{"compound": "monoclinic In2HfSiO7(010)", "space_group": "Cm", "system": "13.2 Å film", "method": "HISS", "theoretical minimum direct energy gap [eV]": 5.161}
{"compound": "TiAl3-type VPd3", "method": "TASK", "DOS near EF (about ±0.4 eV) [states/eV per atom]": 0.870, "electron spin polarization in an energy window around EF [%]": 46.78, "maximum spin magnetic moment on a single atom [Bohr magnetons]": 2.270}
{"compound": "delafossite PdCoO2", "space_group": "R-3m", "system": "substitutional lithium on the cobalt site, 1 in 7", "method": "r²SCAN", "remark": "doubtful", "total magnetization of the cell [Bohr magnetons]": 1.015}
{"compound": "tetragonal BaZnAl3(100)", "space_group": "I-4m2", "system": "6.7 Å film", "method": "PBEsol", "work function φ [eV]": 3.5}
{"compound": "RbHoS2", "space_group": "R-3m", "system": "(11-20) surface, 6.0 Å film", "method": "r²SCAN", "remark": "not the ground state; doubtful", "theoretical bandgap energy [eV]": 1.1}
{"compound": "Ca3Ni2Sn4", "space_group": "C2/m", "system": "(010) surface, 9.1 Å film", "method": "BEEF-vdW", "remark": "doubtful: it includes the strain energy of another functional's geometry", "E_surf [J/m²]": 0.8}
{"compound": "Ca3Mg3In2Ga", "system": "(10-10) film, about 14 Å thick (on the ordered crystal's own axes), with Ba for the outermost Ca", "method": "HISS", "work function φ [eV]": 2.6}
{"compound": "monoclinic ordered CdS0.4Se0.6(100)", "space_group": "C2", "system": "4.7 Å film", "method": "PBEsol", "IP [eV]": 5.9}